Computed values

| crystal | symmetry | theory | elastic modulus c11 [GPa] | elastic modulus c12 [GPa] | elastic modulus c13 [GPa] | elastic modulus c22 [GPa] | elastic modulus c23 [GPa] | elastic modulus c33 [GPa] |
|---|---|---|---|---|---|---|---|---|
| Ca2LaNbO6 | P2_1/c | r²SCAN | 218 | 103 | 83.0 | 249 | 76.9 | 208 |